Calculated properties

[hybrid DFT (HSE06)] Ti₆In₂N (P3̄m1), (101̄0) face, 10.2 Å thick: average DOS within approximately ±0.2 eV of the Fermi level = 0.776 states/eV per atom